formula & symmetry & system & method & result & observed \\
\hline
TiO2(B) & C2/m & +2.4% uniaxial strain along [001] & AM05 & hole effective mass m$_h$* harmonically averaged over directions 3.193 m_e; energy relative to the unstrained structure 4.043 meV per atom; σ (uniaxial, tension positive) 4.431 GPa & unstrained TiO2 (anatase, I41/amd): hole mass 0.8 m_e (298 K) \\
TaNb2WC4 & R3m & - & PBEsol & N(E) within ~0.2 eV of E$_F$ 0.354 states/eV per atom & - \\
GeSi$_2$O$_6$ & C222, no. 21 & +1.6% [001] uniaxial strain & vdW-DF-cx & mean atomic volume 14.7 Å³/atom & - \\
intermetallic Ca$_2$FeMoBi$_4$ & P$\bar{4}$m2, no. 115 & under 4.5 GPa pressure & PBE & N(E) within ~0.2 eV of E$_F$ 0.587 states/eV per atom; spin polarization around the Fermi energy -15.35 %; largest local magnetic moment (spin contribution) 2.395 Bohr magnetons & - \\